First-principles data

We ran MACE-MPA-0+D3(BJ) (machine-learned potential) on Sn3SiO8 in P3 and found that its volume per atom is 22 A^3/atom.